Computed values

With HSE06-D3//r2SCAN+rVV10, we obtain for PH2(tBu) adsorbed on α-cristobalite SiO2(101) with 4.9 single silanols per nm² (non-dissociative adsorption, θ = 0.61 nm⁻²) (remark: the same calculation in r2SCAN+rVV10 missed its lab check) an E_slab+ads − E_slab − E_ads,free of -0.67 eV. With ωB97M-V//r2SCAN+rVV10, we obtain for atomic F adsorbed on fluorinated monoclinic ZrO2(-111), with 18.0 F per nm² (surface coverage 0.75 /nm²) (remark: not checked against measurements; the surface is metastable, as it has a lower form; a bond of the surface opens) an E_slab+ads − E_slab − E_ads,free of -1.39 eV and an adsorption energy relative to ½ F₂ of -0.57 eV. With r2SCAN+rVV10, we obtain for BF₃ on unpassivated, bare Ir(111) (non-dissociative adsorption, θ = 0.98 nm⁻²) (remark: this method missed its lab check) an E_slab+ads − E_slab − E_ads,free of -0.33 eV. With r2SCAN+rVV10//rev-vdW-DF2, we obtain for adsorbed H₂O on the silicon-terminated (210) surface of HfSi (indexed with b < c < a) (remark: the same calculation in rev-vdW-DF2 missed its lab check) a chemisorption or physisorption energy (negative if bound) of -1.10 eV. With r2SCAN+rVV10, we obtain for GaEt3 adsorbed on Ru(0001), with a full layer of H in fcc hollows (non-dissociative adsorption, θ = 0.99 nm⁻²) (remark: not checked against measurements) an E_slab+ads − E_slab − E_ads,free of -0.85 eV. With r2SCAN+rVV10, we obtain for tBuCOOH adsorbed on bare β-Mo2N(001) (non-dissociative adsorption, θ = 0.69 nm⁻²) (remark: this method missed its lab check; the surface is metastable, as it has a lower form) an E_slab+ads − E_slab − E_ads,free of -2.11 eV. Calculations on Cr(CO)6 adsorbed on β-Si3N4(0001) with 6.0 NH2 and 6.0 NH per nm² (coverage 0.67 per nm², intact) with ωB97M-V//r2SCAN+rVV10 (remark: not checked against measurements) yield an E_slab+ads − E_slab − E_ads,free of -0.45 eV. Calculations on NH₃ adsorption on Si(100)-2×1 with a single Cl on each atom of every dimer (non-dissociative adsorption, θ = 0.85 nm⁻²) with CCSD(T)-corrected RPA+rSE//r2SCAN+rVV10 (remark: not checked against measurements) yield an E_slab+ads − E_slab − E_ads,free of -0.17 eV. Calculations on SiF₃I surface species on a NbSi₂(101̄2) slab with silicon termination with rev-vdW-DF2 (remark: this method missed its lab check) yield a chemisorption or physisorption energy (negative if bound) of -0.35 eV and an E_f (vs. HF(g), SiH₄(g), HI(g), H₂(g)) of -4.77 eV. With r2SCAN+rVV10, we obtain for Ta(NMe2)5 adsorbed on bare InP(110) (coverage 0.68 per nm², intact) (remark: this method missed its lab check) an E_slab+ads − E_slab − E_ads,free of -1.42 eV. Calculations on adsorbed SiH₂Cl₂ on the silicon-terminated (111) surface of CoSi₂ already bearing 5.4 SiCl per square nanometer (in-plane cell area 1.12 nm²) with r2SCAN+rVV10//rev-vdW-DF2 (remark: the same calculation in rev-vdW-DF2 missed its lab check on clean surfaces) yield a chemisorption or physisorption energy (negative if bound) of -0.51 eV and a change in adsorbate binding energy from the clean surface (positive = weakened, negative = strengthened) of -0.14 eV. Calculations on SiH₃OCH(CH₃)₂(ads) on TiSi₂(021) (C49 structure, Si termination, a < c < b) with RPBE//rev-vdW-DF2 (remark: the same calculation in rev-vdW-DF2 missed its lab check) yield a chemisorption or physisorption energy (negative if bound) of 0.27 eV and an E_f (vs. CH₄(g), H₂O(g), SiH₄(g), H₂(g)) of 2.38 eV. Calculations on TiCl₄ adsorption on AlN(0001) covered by NH₂ on 0.75 and NH₃ on 0.25 of the top Al atoms (non-dissociative adsorption, θ = 1.00 nm⁻²) with RPBE-D3//r2SCAN+rVV10 (remark: not checked against measurements; the slab has an unscreened polarization field) yield an E_slab+ads − E_slab − E_ads,free of -0.47 eV. With ωB97M-V//r2SCAN+rVV10, we obtain for CoCp(CO)2 adsorbed on fluorinated β-Ga2O3(010), with 2.9 terminal F and 8.7 bridging F per nm² (coverage 0.73 per nm², intact) (remark: not checked against measurements; the surface is metastable, as it has a lower form; a bond of the surface opens) an E_slab+ads − E_slab − E_ads,free of -1.85 eV. Calculations on acetic acid adsorbed on fluorinated α-Al2O3(0001), with 15.3 bridging F per nm² (coverage 0.73 per nm², intact) with rev-vdW-DF2//r2SCAN+rVV10 (remark: not checked against measurements) yield an E_slab+ads − E_slab − E_ads,free of -0.25 eV. With ωB97M-V//r2SCAN+rVV10, we obtain for adsorbed SiH₃(NiPr₂) on the clean p(2×2)-reconstructed Si₀.₅Ge₀.₅(100) surface with buckled dimers (non-dissociative adsorption, θ = 0.82 nm⁻²) (remark: the same calculation in r2SCAN+rVV10 missed its lab check; one random arrangement of the alloy) an E_slab+ads − E_slab − E_ads,free of -1.24 eV. Calculations on OH on Mo(110) bearing a (2×1) half layer of O at threefold sites (non-dissociative adsorption, θ = 0.89 nm⁻²) with r2SCAN+rVV10 (remark: not checked against measurements) yield an E_slab+ads − E_slab − E_ads,free of -4.28 eV. With rev-vdW-DF2//r2SCAN+rVV10, we obtain for MeOH adsorbed on fluorinated monoclinic HfO2(001), with 7.6 bridging F per nm² (non-dissociative adsorption, θ = 0.95 nm⁻²) (remark: not checked against measurements; one of several forms of this termination; the surface is metastable, as it has a lower form) an E_slab+ads − E_slab − E_ads,free of -1.35 eV. With rev-vdW-DF2//r2SCAN+rVV10, we obtain for AlMe3 adsorbed on hydroxylated anatase TiO2(001), with 4.7 terminal OH per nm² (non-dissociative adsorption, θ = 0.78 nm⁻²) (remark: not checked against measurements; the real surface's reconstruction is left out; counts from the monomer, though the vapour can be largely dimers; at best metastable, as a reacted form is lower in r2SCAN+rVV10) an E_slab+ads − E_slab − E_ads,free of -1.16 eV. With r2SCAN+rVV10//rev-vdW-DF2, we obtain for PF₃ bound to the silicon-terminated (101̄1) face of hexagonal-phase MoSi₂ (remark: the same calculation in rev-vdW-DF2 missed its lab check) a chemisorption or physisorption energy (negative if bound) of -1.36 eV and a formation energy referenced to gas-phase HF, PH₃ and H₂ of -2.76 eV. With optB88-vdW//rev-vdW-DF2, we obtain for CH₃CHCH₂ surface species on an Al₃Ti(110) slab with aluminum termination (remark: the same calculation in rev-vdW-DF2 missed its lab check) a chemisorption or physisorption energy (negative if bound) of -0.45 eV and an E_f (vs. CH₄(g), H₂(g)) of 2.35 eV. Calculations on HNCO adsorbed on bare Cu(111) (coverage 1.14 per nm², intact) with rev-vdW-DF2 (remark: the same calculation in r2SCAN+rVV10 missed its lab check) yield an E_slab+ads − E_slab − E_ads,free of -0.26 eV. Calculations on Rh(acac)(cod) adsorbed on Rh(111) precovered with 3.8 NH per nm² (1.57 nm² cell, acac: acetylacetonate, cod: 1,5-cyclooctadiene) with rev-vdW-DF2 (remark: this method missed its lab check on clean surfaces) yield a chemisorption or physisorption energy (negative if bound) of -1.92 eV and a change in adsorbate binding energy from the clean surface (positive = weakened, negative = strengthened) of 0.76 eV. Calculations on octafluorocyclobutane adsorbed on bare Ge(100), with buckled dimers (p(2×2)) (non-dissociative adsorption, θ = 0.78 nm⁻²) with RPBE-D3//r2SCAN+rVV10 (remark: the same calculation in r2SCAN+rVV10 missed its lab check) yield an E_slab+ads − E_slab − E_ads,free of -0.21 eV.